First-principles data

1. L12 Pd3Cr: DFT (r2SCAN) total magnetic moment per atom 0.00 μ_B/atom
2. Zn7Ni5Sr [Imm2, No. 44]: DFT (r2SCAN) average atomic basin volume of strontium from Bader analysis 16.1 Å³, average atomic basin volume of nickel from Bader analysis 13.5 Å³, average atomic basin volume of zinc from Bader analysis 13.8 Å³
3. Ni3La2P4 [P-4m2, No. 115]: DFT (r2SCAN) C11 230 GPa, C12 81.9 GPa, C13 81.4 GPa, C33 193 GPa, C44 88.6 GPa, C66 78.1 GPa
4. BiTlCs2O4 [I-4, No. 82]: DFT (r2SCAN) computed energy band gap 1.09 eV
5. In4Rh2EuCa [Amm2, No. 38]: DFT (r2SCAN) orbital-resolved DOS at EF for Ca 3d (eV⁻¹ per Ca atom) 0.27, orbital-resolved DOS at EF for Eu 5d (eV⁻¹ per Eu atom) 0.39, orbital-resolved DOS at EF for Eu 4f (eV⁻¹ per Eu atom) 1.16, orbital-resolved DOS at EF for Rh 4d (eV⁻¹ per Rh atom) 0.47, orbital-resolved DOS at EF for In 5s (eV⁻¹ per In atom) 0.051, orbital-resolved DOS at EF for In 5p (eV⁻¹ per In atom) 0.41
6. matlockite-type CaBrF: r2SCAN+rVV10 ΔEf -3.34 eV atom⁻¹
7. Y5CuS4 [C2/m]: DFT (r2SCAN) EFG Vzz (Cu) -2.05 ×10²¹ V/m², asymmetry parameter η of the Cu EFG tensor 0.77, Cu NQCC (absolute value) 10.9 MHz, highest nuclear quadrupole resonance frequency of copper 5.96 MHz
8. MnSr2N3 [Cmce, No. 64]: DFT (r2SCAN) occupation n_3d per Mn atom 5.1, centre of gravity of the occupied Mn 3d states with respect to the top of the valence band -4.00 eV, occupation n_2p per N atom 4.4, centre of gravity of the occupied N 2p states with respect to the top of the valence band -3.23 eV
9. Tl3Y2ScS6 [C2/m]: r2SCAN+rVV10 effective mass of holes along c* 0.19 m₀, effective hole mass parallel to a 0.63 m₀, hole effective mass along [010] 0.64 m₀
10. Al7Au [Fm-3m, No. 225]: DFT (r2SCAN) elastic shear modulus 52.7 GPa, modulus of elasticity 135 GPa, lateral contraction ratio ν 0.28, D_calc 5.04 g/cm³, B 104 GPa, AU 0.01
11. PuLa2LiS5 [Cmc21, No. 36]: hybrid DFT (HSE06) computed energy band gap 1.45 eV
12. SnZr3CN [P-3m1, No. 164]: DFT (r2SCAN) shortest Zr–C bond length 2.26 Å, shortest Zr–N bond length 2.30 Å, shortest Zr–Sn bond length 3.07 Å